Within ωB97M-V/SMD//B3LYP-D4 with no outer waters, [Ga(NO3)3(H2O)3] in aqueous solution (octahedral, singlet, ligand bound by 3 O; ligand, in any protonation state: nitrate) is found to have a Ga partial atomic charge (IAO) of 1.32 e, an average IAO charge per NO3 ligand of -0.64 e, an average IAO charge per water ligand of 0.20 e and a charge of the most positive hydrogen atom in the intrinsic atomic orbital basis of 0.452 e.